First-principles data

crystal  symmetry  method  result
Pd-Pt-Au compound PdPt2Au  C2/m  r²SCAN  volume per atom 15.7 Å^3/atom
Li-Co-Ni-Ga compound Li2CoNi6Ga3  P-3m1  r²SCAN  bulk modulus B_0 150 GPa